Simulation summary

## ordered CdSe0.2Te0.8 in R3m
PET-OMat-S (machine-learned potential) results
volume: 35.0 Å³/atom

## ZrCaCl6 in Fm-3m
rev-vdW-DF2 results
lowest optical phonon at the zone centre (negative if imaginary): -44.85 cm⁻¹